Simulation summary

the MgAu<sub>4</sub>Al (20-1) surface [C2/m, No. 12] (outermost layer half a layer of Au, subsurface Au and Al) was studied in r²SCAN, where its electron work function equals 4.69 eV.
The (100) surface of SrSbAs [P21/m] (ending in Sr over Sb) was studied in r2SCAN+rVV10, where its Sr surface-atom displacement along the outward normal, referenced to the slab center equals -0.38 Å.